Calculated properties

ordered Ge₀.₅Si₂.₅N₄ (#6), C_N defect (site 6 of 8), 1 in 16; PBE; total magnetization of the cell 0.999 μB; maximum local spin moment 0.354 μB
Hg2SeTe (P3m1), Mn substituting for Hg (next to 1 Se and 3 Te), 1 in 18; PBE (remark: doubtful: the moment doesn't fit the electron count, so bands are partly filled on this k-mesh); total magnetization of the cell 4.752 μB; maximum local spin moment 4.092 μB
ordered Ga₀.₅Al₀.₅BN₂ (#38), v_N (q = 0) defect (next to 2 Al and 2 B), 32-atom cell; r²SCAN; total magnetization of the cell 0.999 μB; maximum local spin moment 0.172 μB
ordered Ge₀.₂₅Si₀.₇₅ (#156), v_Si (q = 0) defect (site 8 of 9), 36-atom cell; r²SCAN (remark: doubtful); total magnetization of the cell 0.125 μB; maximum local spin moment 0.016 μB
Li₅P₃Ti (#2), Li_Ti (q = 0) defect, 36-atom cell; PBE (remark: doubtful); total magnetization of the cell 0.002 μB; maximum local spin moment 0.000 μB
Ga₄N₆ScY (#8), C_N defect (site 3 of 4), 16.7% C; AM05 (remark: doubtful); total magnetization of the cell 0.248 μB; maximum local spin moment 0.127 μB
ordered Na₀.₅Li₀.₅NbO₃ (#146), F_O defect (site 1 of 2), 1 in 24; r²SCAN; total magnetization of the cell 1 μB; maximum local spin moment 0.172 μB
wurtzite CdS (P63mc), As substituting for S, 1 in 18; vdW-DF-cx (remark: doubtful: the moment doesn't fit the electron count, so bands are partly filled on this k-mesh); total magnetization of the cell 0.750 μB; maximum local spin moment 0.316 μB
GeO₆Si₂ (#5), Al_Si defect, 25% Al; PBEsol; total magnetization of the cell 1 μB; maximum local spin moment 0.200 μB
O₆SnSr₂Ti (#87), Bi_Ti defect, 1 in 4; PBE; total magnetization of the cell 1 μB; maximum local spin moment 0.183 μB
Ga3Al4P7 (R3m), Sn substituting for P (site 4 of 7), 3.57% Sn; r²SCAN (remark: doubtful: the moment doesn't fit the electron count, so bands are partly filled on this k-mesh); total magnetization of the cell 0.556 μB; maximum local spin moment 0.074 μB
ordered Hf₀.₂₅Ti₀.₇₅O₂ (#10), Ta_Ti defect (site 1 of 2), 1 in 6; r²SCAN (remark: doubtful); total magnetization of the cell 0.999 μB
ScGa2AlN4 (P3m1), Sn substituting for Al, 1 in 4; PBE (remark: doubtful); total magnetization of the cell 0.438 μB; maximum local spin moment 0.038 μB
geikielite (MgTiO3) (R-3), Li substituting for Mg, 1 in 8; r²SCAN; total magnetization of the cell 1 μB; maximum local spin moment 0.084 μB
HfZrSnSe6 (P3m1), Sb substituting for Se (site 1 of 6), 1 in 24; HSE06 (remark: doubtful); total magnetization of the cell 1 μB
Cd₅Se₆Zn (#146), Bi_Cd defect (site 2 of 3), 1 in 10; mBJ; total magnetization of the cell 1 μB; maximum local spin moment 0.380 μB
GeN₄SiSn (#6), Ga_Ge defect (site 1 of 2), 1 in 4; PBE (remark: doubtful: the moment doesn't fit the electron count, so bands are partly filled on this k-mesh); total magnetization of the cell 0.676 μB; maximum local spin moment 0.218 μB
layered perovskite F₄K₂Ni, Mg_Ni defect, 1 in 4; AM05; total magnetization of the cell 2 μB; maximum local spin moment 1.581 μB
GaSe, v_Ga (q = 0) defect in a sheet, 36-atom cell; HSE06 (remark: doubtful); total magnetization of the cell 1 μB
Zn2PBr, Se substituting for P in a sheet, 11.1% Se; PBEsol (remark: doubtful); total magnetization of the cell 0.500 μB; maximum local spin moment 0.097 μB
Cl₂Co (#12), v_Cl (q = 0) defect, 36-atom cell; rVV10 (remark: doubtful); total magnetization of the cell 0.136 μB; maximum local spin moment 2.455 μB
ordered In₀.₅Al₀.₅P₀.₅As₀.₅ (#9), Al_As (q = 0) defect, 32-atom cell; PBEsol (remark: doubtful: the moment doesn't fit the electron count, so bands are partly filled on this k-mesh); total magnetization of the cell 0.936 μB; maximum local spin moment 0.085 μB
As₇Ga₃In₄ (#8), v_In (q = 0) defect (site 3 of 4), 42-atom cell; PBEsol (remark: doubtful); total magnetization of the cell 0.336 μB; maximum local spin moment 0.022 μB
F₄MnRb₂ (#69), Au_Mn defect, 1 in 4; WC; total magnetization of the cell 4 μB; maximum local spin moment 4.380 μB
Hf3SSe5 (P3m1), neutral H interstitial, 36-atom cell; rVV10 (remark: doubtful: the moment doesn't fit the electron count, so bands are partly filled on this k-mesh); total magnetization of the cell 0.647 μB; maximum local spin moment 0.094 μB
ordered Mg₀.₂₅Cd₀.₇₅Te (#160), As_Te defect (site 1 of 4), 6.25% As; r2SCAN+rVV10 (remark: doubtful); total magnetization of the cell 0.484 μB; maximum local spin moment 0.082 μB
ordered In₀.₅GaAl₀.₅O₃ (#146), v_Ga (q = 0) defect (site 1 of 2), 40-atom cell; PBE+D3(BJ); total magnetization of the cell 2.999 μB; maximum local spin moment 0.382 μB
ordered InAs₀.₇₅P₀.₂₅ (#215), Ge_P defect, 1 in 4; PBE (remark: doubtful); total magnetization of the cell 0.449 μB; maximum local spin moment 0.042 μB
YSc2InN4 (I4/mmm), Pb substituting for Sc, 1 in 8; PBEsol (remark: doubtful: the moment doesn't fit the electron count, so bands are partly filled on this k-mesh); total magnetization of the cell 0.694 μB; maximum local spin moment 0.104 μB
InO₄ScZn (#160), Al_Zn defect, 1 in 4; HSE06 (remark: doubtful); total magnetization of the cell 0.245 μB; maximum local spin moment 0.041 μB
ordered In₀.₅Al₁.₅O₃ (#146), N_O defect (3-fold site), 16.7% N; revPBE; total magnetization of the cell 1 μB; maximum local spin moment 0.523 μB
CoF₄Mn (#35), Mn_Co (q = 0) defect, 24-atom cell; LAK; total magnetization of the cell 2 μB; maximum local spin moment 4.615 μB